DFT (r2SCAN) gives the lithium silver chloride Li2AgCl3 (space group Immm) (remark: without LO-TO splitting) a highest phonon wavenumber at q = 0 (without LO–TO splitting) of 378 cm-1. DFT (PBEsol) predicts that HfScAu8Zn2 intermetallic (space group P-1) (pressurized to 4.5 GPa) (remark: without LO-TO splitting) has a highest phonon wavenumber at q = 0 (without LO–TO splitting) of 249 cm-1. PET-OMAD-S (machine-learned potential) gives the magnesium cobalt germanide MgCoGe (space group P4/nmm) (remark: without LO-TO splitting) a highest phonon wavenumber at q = 0 (without LO–TO splitting) of 294 cm-1. DFT (r2SCAN) predicts that CuNb2S5O (space group P1) (+4.5% uniaxial strain along [010]) (remark: without LO-TO splitting) has a highest phonon wavenumber at q = 0 (without LO–TO splitting) of 669 cm-1. SevenNet-0 (machine-learned potential) predicts that CsGeO6I (space group P312) (remark: without LO-TO splitting) has a highest phonon wavenumber at q = 0 (without LO–TO splitting) of 637 cm-1. DFT (r2SCAN) predicts that La3Y3Zn3AlIn2 (space group Imm2) (remark: without LO-TO splitting) has a highest phonon wavenumber at q = 0 (without LO–TO splitting) of 235 cm-1. r²SCAN+rVV10 predicts that ordered WSe1.25Te0.75 (space group P3m1) (uniaxially strained by +1% along [1-100]) (remark: without LO-TO splitting) has a highest phonon wavenumber at q = 0 (without LO–TO splitting) of 299 cm-1. DFT (r2SCAN) gives AgAu2TeSe3I (space group Cm) (+1.5% uniaxial strain along [001]) (remark: without LO-TO splitting) a highest phonon wavenumber at q = 0 (without LO–TO splitting) of 220 cm-1. DFT (PBEsol) predicts that the magnesium gallium lead nitride MgGa2PbN4 (space group I-42m) (at the lattice parameters of MgGa2SnN4) (remark: without LO-TO splitting) has a highest phonon wavenumber at q = 0 (without LO–TO splitting) of 630 cm-1. DFT (PBEsol) gives Ti3CoIr2Al6 intermetallic (space group Cmmm) (pressurized to 20 GPa) (remark: without LO-TO splitting) a highest phonon wavenumber at q = 0 (without LO–TO splitting) of 429 cm-1. DFT (PBEsol) predicts that TiTaAgAl intermetallic (space group Pmmm) (remark: doubtful: it relaxed to a cell whose proportions differ from the given one's by over 8%; without LO-TO splitting) has a highest phonon wavenumber at q = 0 (without LO–TO splitting) of 309 cm-1. DFT (r2SCAN) gives Pb5SnS5Se (space group P3m1) (remark: without LO-TO splitting) a highest phonon wavenumber at q = 0 (without LO–TO splitting) of 235 cm-1.